Computed values

r²SCAN0 run on CdI2-type silicon(IV) sulfide, -1% uniaxial strain along [11-20] finished: theoretical minimum direct energy gap = 3.886 eV
r²SCAN run on RuO2 in P42/mnm finished: out-of-plane (c-axis) ρλ product = 14.77 10⁻¹⁶ Ω m²